DFT results

orthorhombic Ca2GeAs2 (Cmc21, no. 36) was studied in r²SCAN, where its calculated band gap Eg equals 0.34 eV.
Within r²SCAN, tetragonal ScZr2Si2 (P4/mbm, no. 127) is found to have a L* of 76, a colour parameter a* of 1, a CIELAB yellow-blue coordinate b* of 5 and a C* (CIELAB color) of 5.
orthorhombic Cu4Au2Al (Cmmm, no. 65) was studied in r²SCAN, where its E_form equals -0.10 eV/atom.
monoclinic La4GaTeS2 (P2/m, no. 10) was studied in r2SCAN+rVV10, where its per-atom electron population of the occupied La(5d) states equals 2.1, its centre of gravity of the occupied La 5d states with respect to the Fermi energy equals -2.68 eV, its per-atom electron population of the occupied La(4f) states equals 0.2, its centre of gravity of the occupied La 4f states with respect to the Fermi energy equals -2.18 eV, its per-atom electron population of the occupied Ga(4s) states equals 1.2 and its centre of gravity of the occupied Ga 4s states with respect to the Fermi energy equals -5.54 eV.
Within r²SCAN, La2Au4ZnSn (P-3m1) is found to have an E_form of -0.73 eV/atom.
Within r2SCAN+rVV10, orthorhombic PtHI (Ama2, no. 40) is found to have an electron effective mass of 1.20 m0.
Within r²SCAN, V5Re4 (I4/mmm) is found to have an imaginary dielectric function ε2 (interband only) at 3 eV of 28 and an imaginary dielectric function ε2 (interband only) at 5 eV of 16.
Within r2SCAN+rVV10, triclinic C6H3B3F9K3 (P-1, no. 2) is found to have a per-atom electron population of the occupied K(3p) states of 6.0, a DOS-weighted average of E − E_VBM over occupied K 3p states of -11.54 eV, a per-atom electron population of the occupied B(2p) states of 1.0, a DOS-weighted average of E − E_VBM over occupied B 2p states of -5.59 eV, a per-atom electron population of the occupied C(2p) states of 2.9 and a DOS-weighted average of E − E_VBM over occupied C 2p states of -3.20 eV.